Q: What does r2SCAN+rVV10 give for the etch step (*O)3SiH + HF(g) + H2O(g) → (*O)2SiHF + *OH + H2O(g) (HF breaking the Si-O back bond, with H2O as the proton's relay) on (101) surface of α-cristobalite SiO2 with a single-silanol density of 4.9 nm⁻² (simulation cell of 1.63 nm²) (remark: so low a frequency is only rough)?
A: The lower bound on the transition state's imaginary frequency is 145 cm-1.